Computed values

Formula; Case; Theory; Remark; Log10 of the forward rate constant in s⁻¹ (200 °C); Log10 of the forward rate constant in s⁻¹ (300 °C); Log10 of the forward rate constant in s⁻¹ (400 °C)
N2O(ads) → N2(ads) + O(ads) on Mo(110) at a N(CH3)2 precoverage of 4.5 nm⁻²; 1.12 nm² cell; harmonic transition-state theory on rev-vdW-DF2; "this method missed its lab check on clean surfaces' barriers; an adsorbed state may be short-lived; it may split as it lands; the barrier may be far too high, as the path may not begin at the reactant's lowest pose; the barrier may be far too high, as the top wasn't joined to the reactant; no saddle, as the path falls straight to the products"; 9.8; 10.3; 10.6